the reaction Al(CH3)2Cl* → Al(CH3)Cl* + CH3* on Al-terminated Al3Ta(110) precovered with 15.1 F per nm², 1.4 nm² cell by RPBE//rev-vdW-DF2 (remark: the layer has a lower arrangement that the search missed; the saddle has no imaginary mode on a rigid slab; the surface itself rearranges; counts from the reactant's rearranged layer; the search may have missed a lower arrangement of the layer; may include a further rebuilding of the surface; any barrier to entering the layer is left out) -> ETS relative to the gas-phase reactant 1.32 eV
CH3CH2I* → CH3CHI* + H* on acac-precovered Rh(111) (1.9 acac/nm²), 1.57 nm² cell, acac: acetylacetonate by RPBE//rev-vdW-DF2 (remark: any barrier to entering the layer is left out) -> ETS relative to the gas-phase reactant 1.29 eV
vanadium carbide (Fm-3m, cubic), interstitial F (F_i) diffusion, at rest F takes a site of C and pushes that atom out by r2SCAN+rVV10 on rescaled r2SCAN geometries (remark: not checked against measurements; run without spin, though r2SCAN would give the crystal moments; the small cell strains the saddle, raising its energy; a lower path may have been missed) -> classical energy barrier to three-dimensional migration (no ZPE) 4.16 eV, 3D diffusion barrier with r2SCAN zero-point correction 4.17 eV
clean (-111)-oriented monoclinic HfO2 surface, N atom (in C4H12HfN2; bonded to 2 C and Hf, and to Hf of the surface) of the adsorbed product of the step Hf(NMe2)3* → Hf(NMe2)2* + NMe2* (earlier: Hf(NMe2)4 dissociates at its bond to NMe2), coverage 0.76 per nm² by r2SCAN ΔSCF on r2SCAN+rVV10 geometries (remark: not checked against measurements; the product may have lower forms) -> N 1s XPS chemical shift vs. N bonded to 2 C and one Hf in gaseous tetrakis(dimethylamido)hafnium 0.26 eV, nitrogen 1s chemical shift (initial-state part, relative to nitrogen bonded to 2 C and Hf in TDMAH vapour) 1.34 eV, ΔBE_final-state(N 1s) vs. N bonded to 2 C and Hf in Hf(NMe2)4(g) -1.08 eV